{"formula": "tetragonal PoGa2Se4", "sg": "I4/m, no. 87", "xc": "hybrid DFT (HSE06)", "remark": "doubtful: it includes the strain energy of another functional's geometry", "heat of formation [eV atom⁻¹]": -0.55}
{"formula": "trigonal Ti3TaNb2Ru6", "sg": "P-3m1, no. 164", "xc": "DFT (PBEsol)", "heat of formation [eV atom⁻¹]": -0.49}